Simulation summary

With r2SCAN+D3(BJ), we obtain for the Te(Br) defect in triclinic PtCl₂Br₂ in P1̄, triclinic (1/14 substitution) a computed gap between filled and empty levels of 0.462 eV.
Calculations on rhombohedral RbHS in R3m, rhombohedral with DFT (r2SCAN) yield a computed widest gap near the Fermi level of 3.655 eV and a computed gap between filled and empty levels of 3.655 eV.
Calculations on the (112̄0) hexagonal NiNbP₂ surface in P6₃/mmc, hexagonal (d_slab = 8.4 Å) with DFT-PBEsol yield a density of states within about 0.2 eV of the Fermi level of 0.456 states/eV per atom.
With hybrid DFT (HSE06), we obtain for monoclinic Pd₅Al₆ in C2/m, monoclinic a computed band gap of 0.0 eV.
With PBEsol+DMFT, we obtain for the Sb(Ni) defect in rhombohedral NiSe in R3̄m, rhombohedral (1/14 substitution) a largest lasting moment of a d shell in the paramagnet of 0.122 μB and a largest instantaneous moment of a d shell of 1.073 μB.
Calculations on the Ga(Sb) defect in famatinite Cu₃SbS₄ (1/4 substitution) with DFT-PBEsol yield a substitution energy of -1.5 eV.
Calculations on the (101) surface of Cr8Rh in I4/mmm (8.1 Å film) with DFT (r2SCAN) yield a computed band gap of 0.0 eV.
With DFT (LDA), we obtain for trigonal Nb₅Mo₄ in P3̄m1, trigonal (remark: doubtful: it includes the strain energy of another functional's geometry) a formation energy of -0.1 eV/atom.
With hybrid DFT (HSE06), we obtain for the (111) cubic Ni₆Zn₂C surface in Fm3̄m, cubic (d_slab = 4.2 Å) (remark: doubtful: it includes the strain energy of another functional's geometry) a surface energy of 2.0 J/m2.
With PET-OMat-S (machine-learned potential), we obtain for the Ge(Al) defect (site 2 of 2) in monoclinic In₄Al₂NP₅ in Pm, monoclinic (1/4 substitution) a substitution energy of 1.4 eV.
With hybrid DFT (HSE06), we obtain for the (001) monoclinic Ba₂Ag₂S₂Se surface in C2/m, monoclinic (d_slab = 11.9 Å) a mean distance to the nearest neighbour of 2.729 Å, a distance between the film's outermost nuclei of 9.517 Å and a shortest distance between two atoms of 2.529 Å.
With BEEF-vdW, we obtain for Eu substituting for Sr in Sr2Pt4AlSi3 in C222 (1 in 6) (remark: doubtful: it includes the strain energy of another functional's geometry) a substitution energy of -0.3 eV.
Calculations on C substituting for N (next to 3 Ta and 3 V) in TaNbV2N4 in P-6m2 (1 in 16) with DFT (r2SCAN) yield a density of states within about 0.4 eV of the Fermi level of 0.323 states/eV per atom.
With hybrid DFT (HSE06), we obtain for the (112̄0) trigonal SrLaIr₂Ga₂ surface in P3̄m1, trigonal (d_slab = 6.4 Å) a density of states within about 0.2 eV of the Fermi level of 0.487 states/eV per atom.
With DFT (LDA), we obtain for the Mo(In) defect in rock-salt InAs (1/16 substitution) (remark: doubtful: it includes the strain energy of another functional's geometry) a substitution energy of 0.7 eV.
Calculations on orthorhombic Hf₃AlP in Cmcm, orthorhombic with HSEsol yield a computed band gap of 0.0 eV.
With BLYP, we obtain for tetragonal Cu₂ZnBr₄ in P4̄2m, tetragonal an elastic constant C33 of 31.90 GPa, an elastic constant C44 of 15.75 GPa, a Poisson's ratio (Hill average) of 0.331, a longitudinal speed of sound in a polycrystal of 2.902 km/s, a transverse speed of sound in a polycrystal of 1.458 km/s and an elastic Debye temperature of 161.4 K.
With DFT (LDA), we obtain for the (101) tetragonal YScAs surface in P4/nmm, tetragonal (d_slab = 14.4 Å) a density of states within about 0.2 eV of the Fermi level of 1.164 states/eV per atom.
Calculations on rhombohedral Ta₂GaC in R3m, rhombohedral with SevenNet-0 (machine-learned potential) yield a shear modulus (Hill average) of 51.60 GPa, a Young's modulus (Hill average) of 140.9 GPa, an elastic constant C11 of 234.1 GPa, an elastic constant C12 of 123.7 GPa, an elastic constant C13 of 151.8 GPa and an elastic constant C33 of 249.9 GPa.
Calculations on an ultrathin sheet of monoclinic ordered MoS₁.₅Te₀.₅ in C2/m, monoclinic (2 ML) with r2SCAN+D3(BJ)-ATM (remark: doubtful) yield an electron effective mass of 0.66 m_e.
Calculations on TiAlPt10P2 in I4/mmm with MACE-MPA-0 (machine-learned potential) yield a formation energy of -0.7 eV/atom.
With DFT (r2SCAN), we obtain for the (010) monoclinic Zr₆C₅O surface in C2/m, monoclinic (d_slab = 14.8 Å) a mean distance to the nearest neighbour of 2.255 Å, a distance between the film's outermost nuclei of 13.11 Å and a shortest distance between two atoms of 2.190 Å.
With hybrid DFT (HSE06), we obtain for the (010) surface of LaNi2Al5 in Immm (10.5 Å film) a work function of 4.0 eV.
Calculations on orthorhombic CaMg₂S₃ in Immm, orthorhombic with DFT-PBEsol yield a lowest optical phonon at the zone centre (negative if imaginary) of 139.9 cm⁻¹.